| formula | symmetry | method | result | experiment |
|---|---|---|---|---|
| monoclinic O4SiSm2Te | - | r2SCAN meta-GGA | density 6.45 g/cm³; energy above competing phases 7 meV/atom | O4SiSm2Te (orthorhombic): density 6.986 g/cm³ (single crystal, calculated from X-ray cell) |
| tetragonal potassium tantalum nitride KTaN2 | P4/nmm | r2SCAN meta-GGA | density 6.08 g/cm³; energy above competing phases 103 meV/atom; cohesive energy 5.61 eV/atom | - |
| RbNbMoO6 | Ima2 | r2SCAN meta-GGA | density 4.36 g/cm³; energy above competing phases 12 meV/atom; cohesive energy 5.80 eV/atom | - |
| Ba3RuN3 | P63/m | r²SCAN+rVV10 | density 5.78 g/cm³; energy above competing phases -111 meV/atom; cohesive energy 4.69 eV/atom; states at Fermi level 0.14 per eV per atom | - |
| orthorhombic cesium gold germanide Cs3AuGe4 | Pmmn | r2SCAN meta-GGA | density 5.00 g/cm³; energy above competing phases -62 meV/atom; cohesive energy 2.97 eV/atom | - |
| tetragonal BiHgIO2 | P4mm | rev-vdW-DF2 | density 7.97 g/cm³; energy above competing phases 52 meV/atom | - |
| CaLuC4 | I41/amd | r2SCAN meta-GGA | density 5.24 g/cm³; cohesive energy 6.36 eV/atom; states at Fermi level 0.12 per eV per atom | - |
| orthorhombic thorium diselenide (ThSe2) | Pnma | rev-vdW-DF2 | density 8.50 g/cm³; energy above competing phases -70 meV/atom | density 8.5 g/cm³ (orthorhombic, 298 K) |
| monoclinic CsSb3Te2 | Cm | r2SCAN meta-GGA | density 5.51 g/cm³; energy above competing phases 86 meV/atom; cohesive energy 2.49 eV/atom | - |
| orthorhombic lanthanum indium oxide La3InO6 | Cmc2_1 | r2SCAN meta-GGA | density 6.33 g/cm³; energy above competing phases 29 meV/atom; cohesive energy 6.33 eV/atom | - |
| K3ICl4 | P-3m1 | r2SCAN meta-GGA | density 2.28 g/cm³; energy above competing phases 25 meV/atom; cohesive energy 2.85 eV/atom | - |
| tetragonal CrF3Rb perovskite | - | r²SCAN+rVV10 | density 4.33 g/cm³; cohesive energy 4.37 eV/atom | - |
| orthorhombic lanthanum aluminum phosphide LaAl3P4 | Ama2 | r2SCAN meta-GGA | density 3.36 g/cm³; energy above competing phases 291 meV/atom; cohesive energy 4.25 eV/atom | - |
| CsMoO2(AsO4) | Fddd | r2SCAN meta-GGA | density 4.41 g/cm³; energy above competing phases 1 meV/atom; cohesive energy 4.80 eV/atom | - |
| tetragonal intermetallic Y2Pt2Tl | P4/mbm | r2SCAN meta-GGA | density 11.54 g/cm³; energy above competing phases -7 meV/atom; cohesive energy 5.42 eV/atom; states at Fermi level 0.54 per eV per atom | - |
| tetragonal scandium copper germanide ScCuGe | P4/nmm | r2SCAN meta-GGA | density 6.07 g/cm³; energy above competing phases 35 meV/atom; cohesive energy 4.61 eV/atom; states at Fermi level 0.27 per eV per atom | - |
| triclinic BrClPdS | P-1 | r²SCAN+rVV10 | density 4.49 g/cm³; cohesive energy 3.00 eV/atom | - |
| rhombohedral zirconium monophosphide (ZrP) | R3m | r2SCAN meta-GGA | density 5.42 g/cm³; cohesive energy 6.05 eV/atom; states at Fermi level 0.215 per eV per atom | ZrP (phase not stated): density 5.498 g/cm³ (X-ray) |
| trigonal Br2La2P | P-3m1 | r²SCAN+rVV10 | density 4.95 g/cm³; energy above competing phases -16 meV/atom; cohesive energy 5.07 eV/atom; states at Fermi level 0.33 per eV per atom | - |
| KSb(PO4)2 | R-3 | r²SCAN+rVV10 | density 3.64 g/cm³; energy above competing phases -21 meV/atom; cohesive energy 5.02 eV/atom | - |
| orthorhombic barium copper tin telluride BaCu2SnTe4 | Ama2 | r²SCAN+rVV10 | density 5.88 g/cm³; energy above competing phases 23 meV/atom; cohesive energy 3.63 eV/atom | - |
| cubic intermetallic ScRh2Pb | Fm-3m | DFT (PBEsol) | density 11.31 g/cm³; states at Fermi level 1.26 per eV per atom | - |
| trigonal Al2BC2O2Sc | P-3m1 | r2SCAN meta-GGA | density 3.03 g/cm³; energy above competing phases 43 meV/atom; cohesive energy 6.46 eV/atom | - |
| ScZrFe4Si4 | P4/mmm | r2SCAN meta-GGA | density 5.47 g/cm³; cohesive energy 5.25 eV/atom; states at Fermi level 0.332 per eV per atom | - |
| cubic zirconium technetium hydride Zr3TcH8 | Pm-3m | r2SCAN meta-GGA | density 6.19 g/cm³; energy above competing phases 43 meV/atom; cohesive energy 3.94 eV/atom; states at Fermi level 0.36 per eV per atom | - |
| rhombohedral Ag3ClS | R3 | r²SCAN+rVV10 | density 6.17 g/cm³; cohesive energy 3.09 eV/atom | - |
| cubic Be4N2P | Fd-3m | r2SCAN meta-GGA | density 2.55 g/cm³; cohesive energy 4.67 eV/atom; states at Fermi level 0.408 per eV per atom | - |
| SrPtSi3 | I4mm | r2SCAN meta-GGA | density 6.59 g/cm³; energy above competing phases -28 meV/atom; states at Fermi level 0.29 per eV per atom | - |
| tetragonal HgK2S4Si | I-4 | DFT (PBE) | density 3.30 g/cm³; energy above competing phases 30 meV/atom; cohesive energy 3.20 eV/atom | - |
| monoclinic strontium tungsten oxide Sr7W4O19 | C2 | r2SCAN meta-GGA | density 6.91 g/cm³; energy above competing phases -7 meV/atom; cohesive energy 6.23 eV/atom | - |
| hexagonal lanthanum copper bromide La2Cu2Br | P-6m2 | r2SCAN meta-GGA | density 6.18 g/cm³; energy above competing phases -41 meV/atom; cohesive energy 4.18 eV/atom; states at Fermi level 0.62 per eV per atom | - |
| CsPd2H | Fd-3m | DFT (PBEsol) | density 8.03 g/cm³ | - |